optB88-vdW//PBE0-D3(BJ) predicts that the gas-phase reaction AlH2(EtCp) → AlH + EtCpH (EtCpH: 1-ethylcyclopentadiene) (remark: the same calculation in ωB97M-V missed its lab check on main-group barriers; the saddle lies below the separated products; a bond opens before this saddle, over an unknown barrier) has a ΔH‡_298 (single step) of 173.1 kJ/mol.
HSE06 on r²SCAN+rVV10 geometries predicts that a free-standing (110) film of 2 cation layers cut from tetragonal (P42/nmc) ZrO2 (indexed on a 3.6 × 3.6 × 5.2 Å cell, with 2 H2O taken up on each face per 26 Å² cell) (remark: not checked against measurements; sensitive to the arrangement of H) has a magnitude of the vacuum-level offset between the two faces of 0.01 eV.